Relaxed structures from a DFT study of an O vacancy near the interface of amorphous SiO2 on monolayer MoS2

They can include metastable forms and reference structures, such as a clean host or a free molecule. Learned potentials proposed many of the starting structures, and made any amorphous part.

A periodic cell (H8Mo16O85S32Si41, charge +1, net moment 1 μB), relaxed in r2SCAN+rVV10:
182
Lattice="12.6898 0 0 0 10.9897 0 0 0 22.2049" pbc="T T T"
S 0.703 0.068 1.54
S 3.873 0.072 1.535
S 7.048 0.071 1.532
S 10.226 0.065 1.536
S 2.292 2.823 1.534
S 5.465 2.816 1.531
S 8.641 2.813 1.53
S 11.813 2.819 1.529
S 0.71 5.572 1.537
S 3.875 5.562 1.534
S 7.054 5.559 1.529
S 10.232 5.564 1.538
S 5.464 8.313 1.533
S 8.643 8.322 1.535
S 11.804 8.312 1.546
S 2.297 8.313 1.566
Mo 0.709 1.902 3.09
Mo 3.88 1.905 3.088
Mo 7.052 1.902 3.088
Mo 10.226 1.902 3.087
Mo 5.464 4.647 3.087
Mo 8.643 4.644 3.087
Mo 2.294 4.65 3.097
Mo 11.813 4.652 3.087
Mo 0.701 7.396 3.103
Mo 3.883 7.388 3.095
Mo 7.06 7.394 3.079
Mo 10.22 7.396 3.095
Mo 5.462 10.15 3.089
Mo 8.631 10.142 3.091
Mo 11.81 10.144 3.101
Mo 2.292 10.153 3.102
S 3.88 0.082 4.65
S 7.046 0.074 4.648
S 10.21 0.067 4.638
S 2.295 2.816 4.649
S 5.466 2.818 4.646
S 8.64 2.815 4.647
S 11.815 2.828 4.628
S 7.055 5.563 4.639
S 10.221 5.559 4.644
S 5.476 8.305 4.628
S 8.628 8.308 4.645
S 0.706 0.077 4.657
S 0.702 5.563 4.657
S 3.884 5.559 4.652
S 2.296 8.314 4.655
S 11.803 8.31 4.659
H 4.892 8.792 6.798
H 11.782 6.634 7.119
H 10.523 0.849 7.181
O 11.387 1.269 7.22
O 4.59 9.414 7.471
H 10.21 8.275 7.626
O 10.947 3.924 7.726
O 11.046 6.616 7.742
O 9.655 9.073 7.662
O 0.663 2.797 8.002
O 7.195 9.871 7.993
Si 11.734 2.565 8.098
Si 5.659 10.096 8.458
O 5.244 0.662 8.62
Si 10.835 5.267 8.633
Si 8.42 9.063 8.691
O 3.123 2.24 8.895
O 7.968 7.573 9.133
O 9.348 5.342 9.248
Si 1.582 2.407 9.283
Si 4.573 1.821 9.495
O 5.581 3.07 9.51
O 6.622 5.395 9.485
O 11.427 2.247 9.691
O 12.006 5.169 9.755
Si 8.031 6.12 9.799
O 0.995 0.978 9.875
O 5.596 9.448 9.944
O 8.81 9.817 10.069
O 4.05 5.036 10.244
Si 5.566 4.479 10.286
O 1.692 6.126 10.375
Si 12.178 1.055 10.481
O 1.319 3.525 10.459
O 11.28 10.705 10.468
O 3.861 7.58 10.591
Si 0.602 4.966 10.695
Si 3.192 6.18 10.972
Si 9.739 10.674 11.024
O 9.178 1.216 11.098
O 4.357 1.443 11.064
Si 4.598 8.906 11.061
O 8.123 6.059 11.421
O 3.42 10.002 11.355
O 5.89 4.388 11.879
O 10.575 6.06 11.973
Si 3.744 0.407 12.116
O 12.389 1.407 12.08
O 9.232 3.661 12.129
Si 8.666 2.148 12.323
O 7.04 2.16 12.348
O 0.232 5.18 12.284
Si 9.194 5.285 12.34
O 5.469 8.699 12.416
O 9.737 10.068 12.534
O 3.126 6.023 12.597
O 2.332 0.991 12.676
O 12.474 7.813 12.723
Si 11.887 6.287 12.88
Si 0.954 8.894 12.897
Si 6.13 3.304 13.043
Si 0.816 0.987 13.115
O 4.765 0.055 13.316
O 7.306 10.362 13.482
Si 5.804 9.812 13.555
O 9.109 1.337 13.681
O 4.734 2.779 13.691
O 2.221 8.276 13.69
O 0.461 10.333 13.826
Si 8.862 10.707 13.755
O 8.957 5.532 13.907
Si 2.815 6.764 13.996
O 6.966 3.898 14.304
O 11.444 6.185 14.432
O 0.585 1.585 14.595
O 4.192 6.867 14.843
O 1.666 6.033 14.887
O 5.576 9.136 14.992
Si 9.938 6.084 15.057
O 9.343 10.084 15.147
Si 4.165 2.894 15.21
O 2.874 3.833 15.184
Si 0.441 0.163 15.394
O 9.232 7.471 15.493
O 3.763 1.425 15.751
Si 4.861 7.957 15.834
Si 6.857 3.697 15.91
Si 1.875 4.829 15.963
O 5.27 3.539 16.208
Si 9.223 8.901 16.238
O 1.769 10.745 16.164
O 11.831 0.121 16.273
O 10.059 5.057 16.295
O 7.623 2.334 16.365
O 0.563 3.967 16.406
O 3.679 8.627 16.715
O 7.507 4.911 16.767
Si 2.795 0.822 16.885
O 5.974 7.366 16.866
O 10.559 8.874 17.134
O 7.87 9.157 17.113
O 2.513 5.408 17.34
O 9.673 1.045 17.372
Si 8.979 4.885 17.493
O 1.918 1.991 17.554
Si 11.219 0.765 17.666
Si 8.462 2.05 17.734
Si 0.662 3.018 17.741
Si 6.7 8.367 17.946
O 12.025 2.133 17.977
O 3.622 10.988 17.978
Si 3.866 9.389 18.139
O 9.11 3.456 18.234
O 9.255 6.079 18.514
O 5.455 9.26 18.539
O 0.019 8.435 18.605
Si 11.204 9.036 18.612
H 7.005 0.693 18.8
O 11.355 10.652 18.84
O 7.526 1.49 18.92
Si 2.142 5.188 18.928
O 1.024 3.987 18.98
O 2.731 8.806 19.118
O 7.455 7.747 19.226
H 3.941 4.026 19.62
O 1.527 6.526 19.552
Si 8.945 7.207 19.633
Si 1.309 8.123 19.561
O 10.144 8.316 19.611
O 3.461 4.839 19.787
O 0.862 8.699 20.993
O 8.916 6.616 21.123
H 8.13 6.164 21.446
H 1.471 8.632 21.742

A periodic cell (H8Mo16O85S32Si41, charge +2), relaxed in r2SCAN+rVV10:
182
Lattice="12.6898 0 0 0 10.9897 0 0 0 22.2049" pbc="T T T"
S 0.741 0.242 1.347
S 3.916 0.246 1.341
S 2.325 2.992 1.348
S 5.511 8.482 1.349
S 7.093 0.244 1.352
S 10.261 0.239 1.355
S 5.509 2.99 1.353
S 8.678 2.989 1.357
S 11.847 2.991 1.355
S 0.74 5.732 1.355
S 3.915 5.725 1.356
S 7.083 5.721 1.38
S 10.272 5.727 1.368
S 2.332 8.483 1.361
S 8.681 8.495 1.359
S 11.84 8.479 1.353
Mo 0.746 2.07 2.907
Mo 3.917 2.077 2.899
Mo 7.091 2.072 2.914
Mo 10.263 2.075 2.91
Mo 2.326 4.818 2.914
Mo 5.499 4.812 2.92
Mo 8.681 4.814 2.922
Mo 11.852 4.819 2.92
Mo 0.74 7.564 2.909
Mo 3.918 7.563 2.902
Mo 7.101 7.567 2.909
Mo 10.261 7.567 2.912
Mo 2.332 10.322 2.904
Mo 5.502 10.322 2.9
Mo 8.671 10.313 2.915
Mo 11.854 10.311 2.908
S 5.509 8.481 4.444
S 0.748 0.24 4.465
S 7.081 0.239 4.47
S 10.265 0.235 4.454
S 3.914 0.256 4.45
S 2.332 2.984 4.464
S 5.499 2.982 4.47
S 8.677 2.982 4.474
S 11.854 2.985 4.468
S 0.745 5.739 4.474
S 3.912 5.737 4.468
S 7.09 5.734 4.473
S 10.264 5.736 4.475
S 2.33 8.485 4.456
S 8.678 8.481 4.465
S 11.849 8.48 4.469
H 10.849 1.242 6.448
H 4.676 9.114 6.393
H 11.347 6.71 7.063
O 4.157 9.555 7.082
O 10.946 1.331 7.403
H 9.319 7.871 7.666
O 8.495 8.386 7.669
O 10.734 6.686 7.806
O 10.735 3.995 7.86
O 0.434 2.798 8.138
Si 11.485 2.605 8.194
Si 4.852 9.977 8.451
O 4.878 0.596 8.667
Si 10.636 5.356 8.732
O 6.305 9.354 8.666
Si 7.76 8.774 9.034
O 2.871 2.267 9.159
Si 1.303 2.401 9.446
O 9.225 5.464 9.496
O 3.853 9.42 9.644
Si 4.263 1.652 9.694
O 11.227 2.228 9.783
O 11.866 5.29 9.793
O 6.635 5.043 9.851
O 8.539 9.915 9.874
O 0.759 0.941 10.02
O 5.319 2.804 10.028
O 7.571 7.5 10.026
O 4.012 5.038 10.281
Si 7.898 5.953 10.28
O 1.641 6.035 10.354
Si 11.903 0.977 10.536
O 11.024 10.622 10.454
O 1.017 3.506 10.633
Si 5.42 4.308 10.597
Si 0.432 5.019 10.738
Si 9.45 10.664 10.928
O 9.057 1.256 11.035
O 3.968 0.864 11.114
Si 3.963 8.931 11.13
Si 3.034 5.939 11.157
O 3.647 7.417 11.342
O 8.113 5.693 11.877
O 5.278 9.384 11.928
O 10.528 6.444 11.997
O 2.588 9.73 12.046
O 12.058 1.224 12.182
O 9.715 3.642 12.162
O 5.52 4.412 12.217
Si 8.838 2.268 12.283
O 7.256 2.594 12.332
O 0.094 5.422 12.295
O 0.156 8.126 12.261
Si 3.294 0.363 12.441
O 9.304 10.027 12.426
Si 9.513 5.235 12.53
O 2.793 5.487 12.703
Si 11.955 6.759 12.711
O 2.025 1.271 12.796
Si 1.373 8.873 13.001
Si 0.51 0.982 13.224
Si 6.307 3.49 13.282
Si 5.604 9.965 13.435
O 7.008 10.721 13.522
O 9.142 1.363 13.611
O 4.312 10.988 13.618
Si 8.639 10.805 13.701
O 0.749 10.229 13.847
O 2.191 7.855 13.892
O 5.224 2.634 14.143
O 9.69 5.292 14.131
Si 2.762 6.3 14.099
O 11.679 6.98 14.294
O 7.232 4.246 14.38
O 5.551 8.77 14.489
O 4.278 6.46 14.631
O 0.238 1.397 14.742
Si 10.322 6.451 15.069
O 9.111 10.182 15.097
O 1.796 5.608 15.184
O 9.191 7.6 15.213
Si 0.783 0.046 15.49
Si 4.953 7.648 15.497
Si 4.746 2.84 15.692
O 3.358 3.642 15.677
O 2.318 0.039 15.854
Si 7.41 3.865 15.96
Si 9.077 8.938 16.129
O 8.224 2.46 16.154
Si 2.176 4.526 16.336
O 4.504 1.392 16.372
O 3.802 8.351 16.394
O 5.892 3.646 16.502
O 10.712 5.823 16.497
O 6.117 7.071 16.456
O 12.483 10.6 16.621
O 0.942 3.54 16.72
O 8.225 4.997 16.772
O 10.248 0.928 17.05
O 7.701 9.046 16.99
Si 3.249 0.674 17.076
O 10.377 8.861 17.082
Si 9.242 2.15 17.392
Si 9.714 4.98 17.468
O 10.189 3.451 17.597
O 2.66 5.242 17.702
Si 6.713 7.949 17.709
Si 11.603 0.447 17.77
O 2.354 1.695 17.922
Si 3.867 8.856 17.945
O 3.737 10.466 17.999
Si 1.051 2.655 18.098
O 12.464 1.7 18.283
O 12.543 8.092 18.453
O 5.386 8.537 18.458
Si 11.091 8.811 18.553
O 2.606 8.228 18.711
H 7.734 1.268 18.841
O 8.444 1.909 18.773
O 7.609 7.173 18.775
O 9.691 5.643 18.919
O 11.333 10.377 18.942
O 1.296 3.669 19.321
Si 2.196 5.039 19.269
Si 1.167 7.85 19.4
Si 8.98 6.916 19.617
O 10.041 8.142 19.573
O 1.256 6.267 19.729
O 3.552 4.927 20.124
O 0.896 8.772 20.688
H 3.546 5.068 21.077
O 8.634 6.662 21.155
H 7.877 6.119 21.4
H 1.501 8.746 21.441

A periodic cell (H8Mo16O85S32Si41, charge +2), relaxed in r2SCAN+rVV10:
182
Lattice="12.6898 0 0 0 10.9897 0 0 0 22.2049" pbc="T T T"
S 1.9 2.616 1.339
S 5.085 2.614 1.34
S 5.083 8.096 1.35
S 0.307 10.853 1.343
S 3.492 10.851 1.327
S 6.669 10.852 1.343
S 8.258 2.612 1.354
S 11.423 2.611 1.353
S 9.85 5.34 1.381
S 0.318 5.353 1.356
S 3.492 5.351 1.351
S 6.672 5.351 1.357
S 1.907 8.091 1.357
S 8.255 8.097 1.367
S 11.419 8.098 1.357
S 9.841 10.851 1.354
Mo 0.323 1.691 2.902
Mo 3.492 1.697 2.884
Mo 6.666 1.691 2.9
Mo 9.841 1.692 2.911
Mo 1.908 4.439 2.91
Mo 5.08 4.438 2.907
Mo 8.254 4.435 2.922
Mo 11.431 4.435 2.921
Mo 0.318 7.184 2.91
Mo 3.495 7.182 2.905
Mo 6.668 7.181 2.913
Mo 9.842 7.18 2.923
Mo 1.902 9.94 2.889
Mo 5.077 9.94 2.893
Mo 8.251 9.938 2.906
Mo 11.425 9.934 2.913
S 3.478 10.864 4.43
S 1.913 2.602 4.456
S 5.074 2.601 4.455
S 8.249 2.599 4.469
S 11.433 2.605 4.462
S 9.839 5.346 4.48
S 0.325 5.356 4.476
S 3.495 5.352 4.465
S 6.662 5.351 4.472
S 1.909 8.111 4.456
S 5.076 8.105 4.453
S 8.249 8.105 4.47
S 11.428 8.102 4.474
S 9.834 10.849 4.466
S 0.328 10.851 4.46
S 6.662 10.852 4.456
H 4.801 9.346 6.438
H 11.368 6.404 6.884
O 4.703 10.082 7.054
H 10.405 0.732 7.202
O 11.292 1.091 7.291
O 10.737 6.399 7.614
H 9.968 8.107 7.707
O 10.835 3.71 7.818
O 9.466 8.926 7.845
O 0.606 2.582 8.033
Si 11.673 2.371 8.178
O 7.033 9.732 8.32
Si 5.452 10.011 8.466
Si 10.711 5.117 8.611
Si 8.288 8.931 8.937
O 3.104 2.094 9.005
O 5.176 0.418 9.233
Si 1.54 2.241 9.321
O 9.296 5.207 9.404
O 7.861 7.435 9.401
O 4.828 8.824 9.394
O 12.027 5.176 9.587
O 6.589 5.181 9.74
O 11.445 2.095 9.792
Si 4.435 1.69 9.851
O 5.495 2.894 9.9
O 0.991 0.834 9.983
Si 7.971 5.961 9.994
O 8.737 9.701 10.292
O 1.266 3.438 10.424
O 4.016 4.96 10.427
O 1.735 6.048 10.363
Si 0.604 4.896 10.538
O 11.228 10.559 10.509
Si 12.174 0.882 10.592
Si 5.495 4.347 10.581
Si 4.508 8.82 10.957
O 9.221 1.193 11.132
Si 9.72 10.619 11.13
Si 3.117 6.02 11.219
O 3.989 1.455 11.404
O 3.909 7.396 11.37
O 3.362 9.895 11.385
O 8.085 5.893 11.638
O 10.509 6.367 11.636
O 5.856 9.187 11.807
O 0.122 7.958 11.92
O 9.549 3.711 12.126
O 0.058 5.215 12.088
O 12.351 1.135 12.198
O 5.702 4.367 12.211
Si 11.958 6.601 12.218
Si 3.563 0.208 12.324
Si 8.841 2.245 12.301
Si 9.413 5.32 12.318
O 7.222 2.366 12.358
O 9.736 10.131 12.696
O 2.749 5.625 12.77
O 2.166 0.531 13.054
Si 6.364 3.374 13.288
Si 5.931 9.802 13.313
Si 0.602 0.556 13.352
O 4.7 10.865 13.44
Si 0.388 8.431 13.462
O 9.222 1.505 13.703
O 7.325 10.536 13.652
O 0.178 9.979 13.773
O 9.695 5.642 13.883
O 11.778 7.232 13.889
Si 8.893 10.908 13.861
O 1.702 7.759 14.077
Si 2.533 6.334 14.193
O 5.262 2.69 14.288
O 7.432 4.088 14.311
O 5.702 8.558 14.318
O 0.396 1.608 14.581
Si 10.409 6.725 14.817
O 3.955 6.618 14.907
O 1.597 5.353 15.139
O 9.447 7.954 15.125
O 9.372 10.519 15.347
Si 4.939 7.778 15.491
Si 4.875 2.998 15.836
O 3.413 3.696 15.864
Si 7.558 3.987 15.934
Si 0.808 1.528 16.108
O 10.963 6.009 16.14
Si 9.259 9.169 16.21
O 2.237 0.828 16.309
O 4.008 8.823 16.315
Si 2.11 4.451 16.364
O 8.287 2.619 16.468
O 6.016 3.959 16.467
O 8.46 5.217 16.505
O 6.062 7.169 16.509
O 4.678 1.695 16.782
O 12.336 0.775 16.896
O 1.029 3.12 16.896
O 7.813 9.099 16.929
Si 9.956 5.249 17.18
O 10.536 9.059 17.188
O 10.452 3.731 17.419
Si 3.376 1.035 17.468
O 2.303 5.323 17.68
Si 6.778 8.071 17.683
Si 9.263 2.647 17.773
Si 4.003 9.112 17.914
O 10.063 1.294 18.12
O 3.772 10.682 18.2
Si 11.595 0.866 18.346
O 5.504 8.756 18.447
O 12.667 8.232 18.527
O 2.73 8.339 18.531
O 2.621 1.982 18.588
O 9.957 6.018 18.569
Si 1.202 2.729 18.719
Si 11.226 8.975 18.662
O 7.692 7.315 18.761
O 8.322 3.145 18.986
O 12.564 1.942 19.112
O 11.577 10.483 19.145
Si 2.259 5.334 19.33
Si 1.361 8.133 19.398
Si 9.116 7.039 19.502
O 1.321 4.023 19.613
O 10.105 8.334 19.637
H 8.659 3.276 19.877
H 4.31 4.519 19.907
O 1.478 6.597 19.906
O 3.727 5.279 19.96
O 1.234 9.206 20.583
O 8.845 6.318 20.9
H 1.643 9.024 21.441
H 8.513 6.836 21.646

A periodic cell (H8Mo16O85S32Si41, charge +1, net moment 1 μB), relaxed in r2SCAN+rVV10:
182
Lattice="12.6898 0 0 0 10.9897 0 0 0 22.2049" pbc="T T T"
S 0.774 0.06 1.52
S 3.944 0.063 1.514
S 7.118 0.062 1.511
S 10.296 0.056 1.515
S 2.362 2.813 1.513
S 5.536 2.807 1.51
S 8.712 2.804 1.509
S 11.884 2.809 1.508
S 0.781 5.562 1.515
S 3.946 5.553 1.513
S 7.125 5.55 1.509
S 10.302 5.554 1.516
S 2.366 8.305 1.542
S 5.535 8.304 1.513
S 8.713 8.313 1.514
S 11.874 8.302 1.525
Mo 0.78 1.894 3.07
Mo 3.95 1.896 3.067
Mo 7.123 1.893 3.067
Mo 10.296 1.892 3.067
Mo 2.365 4.641 3.075
Mo 5.535 4.638 3.066
Mo 8.714 4.634 3.066
Mo 11.884 4.643 3.065
Mo 0.772 7.386 3.081
Mo 3.954 7.379 3.073
Mo 7.13 7.385 3.06
Mo 10.29 7.386 3.073
Mo 2.363 10.144 3.081
Mo 5.533 10.14 3.069
Mo 8.702 10.133 3.069
Mo 11.88 10.134 3.08
S 0.775 0.068 4.637
S 3.95 0.073 4.629
S 7.118 0.065 4.627
S 10.28 0.057 4.616
S 2.365 2.808 4.629
S 5.537 2.809 4.625
S 8.711 2.805 4.626
S 11.885 2.819 4.61
S 10.292 5.549 4.622
S 0.773 5.554 4.635
S 3.954 5.551 4.63
S 7.126 5.553 4.618
S 2.366 8.304 4.633
S 5.546 8.296 4.61
S 8.7 8.299 4.624
S 11.874 8.3 4.638
H 4.865 8.747 6.808
H 11.754 6.643 7.129
H 10.505 0.824 7.216
O 11.355 1.273 7.207
O 4.561 9.395 7.454
H 10.179 8.262 7.638
O 10.919 3.92 7.724
O 11.008 6.613 7.739
O 9.626 9.061 7.673
O 0.638 2.794 7.989
O 7.164 9.86 7.967
Si 11.71 2.563 8.093
Si 5.629 10.085 8.438
O 5.204 0.649 8.595
Si 10.805 5.263 8.631
Si 8.375 9.047 8.683
O 3.1 2.239 8.889
O 7.913 7.552 9.109
O 9.315 5.335 9.245
Si 1.555 2.394 9.27
Si 4.537 1.788 9.5
O 6.584 5.36 9.501
O 5.562 3.023 9.563
O 11.411 2.237 9.686
O 11.983 5.17 9.747
O 0.97 0.955 9.843
Si 7.99 6.105 9.789
O 5.584 9.445 9.928
O 8.745 9.796 10.07
Si 5.542 4.441 10.322
O 4.014 4.964 10.306
Si 12.15 1.015 10.445
O 1.684 6.1 10.369
O 11.225 10.687 10.384
O 1.281 3.501 10.452
O 3.916 7.508 10.519
Si 0.582 4.952 10.682
Si 3.18 6.165 10.972
Si 4.597 8.851 11.028
Si 9.705 10.661 10.991
O 9.147 1.206 11.08
O 4.29 1.365 11.051
O 3.392 9.903 11.34
O 8.096 6.066 11.411
O 5.893 4.374 11.913
O 10.545 6.059 11.976
Si 3.704 0.307 12.097
O 12.357 1.298 12.057
O 9.191 3.657 12.123
Si 8.639 2.136 12.31
O 0.206 5.16 12.269
Si 9.156 5.284 12.332
O 7.013 2.131 12.355
O 5.474 8.646 12.384
O 9.744 10.063 12.506
O 3.119 6.092 12.605
O 2.291 0.867 12.672
O 12.485 7.782 12.83
Si 11.86 6.249 12.884
Si 0.781 0.909 13.105
Si 6.109 3.271 13.065
O 4.748 10.982 13.29
O 7.308 10.339 13.433
Si 5.812 9.767 13.515
O 9.097 1.324 13.665
O 4.7 2.755 13.696
Si 8.858 10.692 13.725
O 2.192 8.298 13.815
O 8.904 5.537 13.898
O 0.374 10.32 13.934
Si 2.828 6.783 14.026
Si 0.598 8.572 13.999
O 6.945 3.839 14.337
O 11.416 6.072 14.436
O 0.561 1.613 14.544
O 1.654 6.038 14.894
O 4.2 6.849 14.885
O 5.627 9.09 14.959
Si 9.905 6.037 15.056
O 9.338 10.068 15.118
Si 4.114 2.876 15.206
O 2.846 3.848 15.189
Si 0.344 0.263 15.434
O 9.274 7.457 15.5
O 3.657 1.418 15.732
Si 4.88 7.966 15.841
Si 6.808 3.665 15.943
Si 1.853 4.838 15.982
O 5.22 3.489 16.222
Si 9.247 8.897 16.226
O 11.707 0.293 16.27
O 9.979 5.004 16.292
O 1.631 10.816 16.264
O 7.585 2.326 16.445
O 0.537 3.989 16.438
O 3.702 8.697 16.684
O 7.429 4.909 16.78
Si 2.726 0.864 16.921
O 5.969 7.392 16.909
O 10.597 8.919 17.106
O 7.901 9.148 17.11
O 2.492 5.432 17.351
O 9.607 1.08 17.547
Si 8.902 4.907 17.503
O 1.901 2.057 17.616
Si 11.173 0.836 17.734
Si 8.387 2.09 17.846
Si 0.631 3.071 17.796
O 3.593 0.045 17.985
Si 6.71 8.411 17.96
O 11.992 2.195 18.055
Si 3.879 9.441 18.119
O 9.021 3.515 18.314
O 9.196 6.154 18.453
O 5.471 9.339 18.516
O 0.041 8.45 18.596
Si 11.23 9.061 18.592
O 11.396 10.672 18.843
H 6.907 0.763 18.921
Si 2.142 5.225 18.948
O 7.422 1.567 19.024
O 0.994 4.055 19.02
O 2.759 8.826 19.094
O 7.448 7.825 19.268
H 3.939 4.035 19.598
O 1.559 6.569 19.585
Si 8.942 7.252 19.618
Si 1.334 8.165 19.558
O 10.156 8.343 19.578
O 3.468 4.849 19.784
O 0.894 8.777 20.976
O 8.958 6.617 21.089
H 8.176 6.178 21.438
H 1.5 8.71 21.727

A periodic cell (H8Mo16O85S32Si41, charge +2), relaxed in HSE06+D3(BJ):
182
Lattice="12.6898 0 0 0 10.9897 0 0 0 22.2049" pbc="T T T"
S 0.629 0.172 1.324
S 3.804 0.174 1.315
S 6.977 0.177 1.319
S 10.156 0.172 1.327
S 2.217 2.924 1.323
S 5.396 2.925 1.325
S 8.569 2.923 1.328
S 11.742 2.922 1.327
S 0.635 5.662 1.332
S 3.808 5.659 1.33
S 6.977 5.651 1.338
S 10.168 5.651 1.348
S 2.221 8.41 1.339
S 5.397 8.406 1.324
S 8.57 8.415 1.347
S 11.736 8.409 1.33
Mo 0.637 2 2.862
Mo 3.807 2.006 2.852
Mo 6.98 2.002 2.862
Mo 10.156 2.004 2.862
Mo 2.223 4.749 2.869
Mo 5.393 4.748 2.872
Mo 8.569 4.747 2.874
Mo 11.746 4.746 2.874
Mo 0.631 7.495 2.866
Mo 3.808 7.49 2.859
Mo 6.985 7.486 2.864
Mo 10.16 7.492 2.872
Mo 11.741 10.242 2.867
Mo 2.22 10.252 2.859
Mo 5.391 10.251 2.853
Mo 8.56 10.25 2.858
S 0.638 0.171 4.402
S 3.804 0.184 4.385
S 6.973 0.171 4.397
S 10.142 0.167 4.388
S 2.224 2.913 4.399
S 5.39 2.912 4.4
S 8.567 2.912 4.403
S 11.746 2.916 4.398
S 0.639 5.667 4.41
S 3.806 5.666 4.406
S 6.981 5.662 4.41
S 10.157 5.662 4.41
S 2.221 8.416 4.394
S 5.398 8.409 4.375
S 8.565 8.414 4.394
S 11.741 8.411 4.407
H 4.71 9.043 6.354
H 10.388 1.106 6.731
O 4.237 9.525 7.043
H 11.395 6.521 7.066
O 11.236 1.217 7.162
H 9.512 7.848 7.674
O 8.802 8.507 7.676
O 10.8 3.795 7.824
O 10.749 6.478 7.774
Si 11.602 2.428 8.137
O 0.542 2.618 8.101
Si 4.973 9.86 8.415
O 6.448 9.255 8.506
O 5.006 0.464 8.702
Si 10.685 5.149 8.704
Si 7.886 8.705 8.97
O 2.96 2.073 9.168
Si 1.387 2.206 9.419
O 9.27 5.227 9.472
O 4.022 9.223 9.599
Si 4.347 1.482 9.738
O 11.297 2.038 9.709
O 11.947 5.11 9.725
O 7.652 7.322 9.783
O 6.662 4.88 9.89
O 0.816 0.755 9.964
O 8.514 9.787 9.996
O 5.378 2.643 10.117
Si 7.944 5.809 10.197
O 4.06 4.849 10.375
O 1.714 5.856 10.356
O 11.036 10.508 10.449
Si 11.978 0.827 10.534
O 1.087 3.325 10.58
Si 5.474 4.145 10.679
Si 0.501 4.828 10.687
Si 9.488 10.572 10.969
O 4.048 0.666 11.127
O 9.081 1.164 11.064
Si 4.063 8.774 11.102
Si 3.085 5.8 11.193
O 3.745 7.258 11.316
O 8.141 5.692 11.81
O 10.587 6.301 11.892
O 5.392 9.239 11.877
O 2.711 9.536 12.002
O 12.177 1.111 12.135
O 0.236 7.907 12.072
O 9.646 3.578 12.17
O 0.119 5.22 12.231
Si 8.829 2.177 12.301
O 5.576 4.26 12.306
Si 3.359 0.156 12.446
O 7.228 2.407 12.404
Si 9.513 5.186 12.473
O 9.386 9.97 12.482
Si 12.025 6.601 12.576
O 2.13 1.081 12.828
O 2.826 5.404 12.753
Si 1.337 8.762 12.893
Si 0.594 0.733 13.215
Si 6.326 3.32 13.376
Si 5.688 9.783 13.395
O 0.676 10.099 13.509
O 9.154 1.317 13.645
O 7.081 10.542 13.583
O 4.402 10.795 13.617
Si 8.703 10.748 13.735
O 2.073 7.729 13.877
O 9.649 5.335 14.069
Si 2.652 6.211 14.135
O 11.763 6.864 14.157
O 5.226 2.545 14.311
O 7.311 4.037 14.446
O 5.6 8.513 14.36
O 0.287 1.666 14.499
O 4.091 6.381 14.856
Si 10.41 6.439 14.964
O 1.643 5.367 15.127
O 9.385 7.654 15.215
O 9.234 10.242 15.151
Si 4.924 7.609 15.509
Si 4.765 2.85 15.839
O 3.308 3.553 15.802
Si 0.675 1.519 16.027
Si 7.416 3.864 16.059
Si 9.222 8.975 16.134
O 2.073 0.753 16.205
Si 2.066 4.387 16.328
O 3.881 8.544 16.32
O 10.817 5.77 16.376
O 8.131 2.467 16.525
O 5.861 3.799 16.549
O 6.072 7.081 16.521
O 4.528 1.528 16.737
O 8.283 5.054 16.721
O 12.173 0.789 16.775
O 0.938 3.077 16.84
O 7.806 9.004 16.925
O 10.528 9.012 17.082
Si 3.201 0.888 17.383
Si 9.776 5.069 17.397
O 10.217 3.543 17.664
O 2.299 5.189 17.676
Si 6.751 8.02 17.686
Si 9.056 2.41 17.864
Si 3.912 8.952 17.89
O 9.92 1.071 18.097
O 3.572 10.512 18.073
Si 11.488 0.773 18.254
O 5.447 8.722 18.386
O 2.459 1.818 18.515
O 12.64 8.106 18.465
Si 11.218 8.886 18.546
O 2.709 8.165 18.605
Si 1.079 2.629 18.652
O 9.766 5.825 18.794
O 7.619 7.291 18.81
O 12.423 1.875 19.021
O 11.62 10.381 19.022
O 8.056 2.708 19.092
Si 2.19 5.198 19.322
Si 1.29 7.983 19.391
O 10.088 8.276 19.521
O 1.248 3.89 19.575
Si 9.035 7.032 19.571
H 4.264 4.435 19.861
O 1.373 6.44 19.881
H 8.371 2.728 19.997
O 3.633 5.139 20.003
O 1.125 9.031 20.588
O 8.735 6.576 21.065
H 1.625 8.906 21.404
H 8.601 7.262 21.73
